Calculated properties

crystal & space group & functional & ΔH_mix relative to LaTa2Ir2 (I4/mmm) and LaNb2Ir2 (I4/mmm) [meV per atom] \\
\hline
Ir2LaNbTa & F222, No. 22 & RPA@r2SCAN & 3.132 \\